First-principles data

Compound, Space group, Case, Method, Result
hafnium zirconium carbide HfZr3C4, Pm-3m, -, "Eliashberg theory (on r2SCAN's linear response, with PBEsol's spin-orbit correction)", "Sommerfeld coefficient γ (r2SCAN, SOC-corrected where applicable) 2.25 mJ/(mol K²); r2SCAN superconducting critical temperature from the anisotropic Eliashberg equations with any spin–orbit coupling (SOC) correction applied 0.0 K; electron-phonon coupling constant λ 0.17; Tc (isotropic Migdal–Eliashberg) 0.0 K; electron–phonon coupling constant times mean square phonon energy (r2SCAN, including any spin–orbit correction) 437 meV²; Allen-Dynes logarithmic average frequency ωln (r2SCAN, any SOC correction included) 41.1 meV"
intermetallic YSc2Pd3, P4/mmm, -, r2SCAN with the coupling to phonons, "Sommerfeld coefficient γ (r2SCAN, SOC-corrected where applicable) 11.94 mJ/(mol K²)"
BiC2Zr3, P6_3/mmc, -, "Eliashberg theory (on r2SCAN's linear response, with PBEsol's spin-orbit correction)", "Sommerfeld coefficient γ (r2SCAN, SOC-corrected where applicable) 6.23 mJ/(mol K²); r2SCAN superconducting critical temperature from the anisotropic Eliashberg equations with any spin–orbit coupling (SOC) correction applied 0.7 K; electron-phonon coupling constant λ 0.42; r2SCAN-based isotropic Migdal–Eliashberg critical temperature corrected for spin-orbit interaction where applicable 0.4 K; clean-limit London penetration depth (r2SCAN, with any spin-orbit correction) 49 nm; clean-limit coherence length (r2SCAN, with any SOC correction) 1628 nm"
intermetallic HfZr, P-6m2, -, "Eliashberg theory (on r2SCAN's linear response, with PBEsol's spin-orbit correction)", "Sommerfeld coefficient γ (r2SCAN, SOC-corrected where applicable) 4.56 mJ/(mol K²); r2SCAN superconducting critical temperature from the anisotropic Eliashberg equations with any spin–orbit coupling (SOC) correction applied 1.0 K; electron-phonon coupling constant λ 0.48; Tc (isotropic Migdal–Eliashberg) 0.7 K; clean-limit London penetration depth (r2SCAN, with any spin-orbit correction) 63 nm; clean-limit coherence length (r2SCAN, with any SOC correction) 588 nm"
CrB-type GeY, -, -, r2SCAN with the coupling to phonons, "Sommerfeld coefficient γ (r2SCAN, SOC-corrected where applicable) 2.73 mJ/(mol K²)"
tantalum sulfide Ta2S, P4/nmm, -, "Eliashberg theory (on r2SCAN's linear response, with PBEsol's spin-orbit correction)", "Sommerfeld coefficient γ (r2SCAN, SOC-corrected where applicable) 5.81 mJ/(mol K²); r2SCAN superconducting critical temperature from the anisotropic Eliashberg equations with any spin–orbit coupling (SOC) correction applied 4.0 K; electron-phonon coupling constant λ 0.76; Tc (isotropic Migdal–Eliashberg) 4.1 K; spread of the SC gap Δ(k) over the FS (r2SCAN, incl. any SOC correction) 53 %; clean-limit London penetration depth (r2SCAN, with any spin-orbit correction) 92 nm"
intermetallic V8Mo4Cr, C2/m, -, r2SCAN with the coupling to phonons, "Sommerfeld coefficient γ (r2SCAN, SOC-corrected where applicable) 53.56 mJ/(mol K²)"
C2NTi3, P-3m1, spin-orbit: if heavy, r2SCAN with the coupling to phonons, "Sommerfeld coefficient γ (r2SCAN, SOC-corrected where applicable) 4.03 mJ/(mol K²)"
intermetallic CaRhBe, P4/nmm, -, r2SCAN with the coupling to phonons, "Sommerfeld coefficient γ (r2SCAN, SOC-corrected where applicable) 2.57 mJ/(mol K²)"
intermetallic HfZrRu2, Fm-3m, -, "Eliashberg theory (on r2SCAN's linear response, with PBEsol's spin-orbit correction)", "Sommerfeld coefficient γ (r2SCAN, SOC-corrected where applicable) 2.15 mJ/(mol K²); r2SCAN superconducting critical temperature from the anisotropic Eliashberg equations with any spin–orbit coupling (SOC) correction applied 0.0 K; electron-phonon coupling constant λ 0.13; Tc (isotropic Migdal–Eliashberg) 0.0 K; electron–phonon coupling constant times mean square phonon energy (r2SCAN, including any spin–orbit correction) 62 meV²; Allen-Dynes logarithmic average frequency ωln (r2SCAN, any SOC correction included) 20.1 meV"
yttrium bismuth sulfide Y4BiS2, Cmcm, -, "Eliashberg theory (on r2SCAN's linear response, with PBEsol's spin-orbit correction)", "Sommerfeld coefficient γ (r2SCAN, SOC-corrected where applicable) 6.32 mJ/(mol K²); r2SCAN superconducting critical temperature from the anisotropic Eliashberg equations with any spin–orbit coupling (SOC) correction applied 0.0 K; electron-phonon coupling constant λ 0.27; Tc (isotropic Migdal–Eliashberg) 0.0 K; electron–phonon coupling constant times mean square phonon energy (r2SCAN, including any spin–orbit correction) 82 meV²; Allen-Dynes logarithmic average frequency ωln (r2SCAN, any SOC correction included) 11.9 meV"
Sc4Se3Si, I4/mmm, -, r2SCAN with the coupling to phonons, "Sommerfeld coefficient γ (r2SCAN, SOC-corrected where applicable) 9.90 mJ/(mol K²)"
Sc2SbS, Pnma, -, "Eliashberg theory (on r2SCAN's linear response, with PBEsol's spin-orbit correction)", "Sommerfeld coefficient γ (r2SCAN, SOC-corrected where applicable) 3.90 mJ/(mol K²); r2SCAN superconducting critical temperature from the anisotropic Eliashberg equations with any spin–orbit coupling (SOC) correction applied 0.0 K; electron-phonon coupling constant λ 0.18; r2SCAN-based isotropic Migdal–Eliashberg critical temperature corrected for spin-orbit interaction where applicable 0.0 K; electron–phonon coupling constant times mean square phonon energy (r2SCAN, including any spin–orbit correction) 111 meV²; Allen-Dynes logarithmic average frequency ωln (r2SCAN, any SOC correction included) 22.1 meV"
Sc5SiTe5, C2/m, -, "Eliashberg theory (on r2SCAN's linear response, with PBEsol's spin-orbit correction)", "Sommerfeld coefficient γ (r2SCAN, SOC-corrected where applicable) 8.95 mJ/(mol K²); r2SCAN superconducting critical temperature from the anisotropic Eliashberg equations with any spin–orbit coupling (SOC) correction applied 0.0 K; r2SCAN electron-phonon coupling constant λ including any spin-orbit correction 0.18; r2SCAN-based isotropic Migdal–Eliashberg critical temperature corrected for spin-orbit interaction where applicable 0.0 K; λ × mean-squared phonon energy 81.4 meV²; Allen-Dynes logarithmic average frequency ωln (r2SCAN, any SOC correction included) 17.0 meV"
intermetallic YCoAl2, Cmcm, -, r2SCAN with the coupling to phonons, "Sommerfeld coefficient γ (r2SCAN, SOC-corrected where applicable) 10.23 mJ/(mol K²)"
magnesium zirconium nitride MgZr3N, Pm-3m, -, r2SCAN with the coupling to phonons, "Sommerfeld coefficient γ (r2SCAN, SOC-corrected where applicable) 7.36 mJ/(mol K²)"